Calculated properties

With DFT (r2SCAN), we obtain for MgMn5Te6 (space group P3m1) a density of 4.511 g/cm³, a mean distance to the nearest neighbour of 2.764 Å, a lattice constant a of 4.525 Å, a lattice constant c of 22.10 Å and a mean distance from the Mn site to its 4 nearest neighbours of 2.764 Å.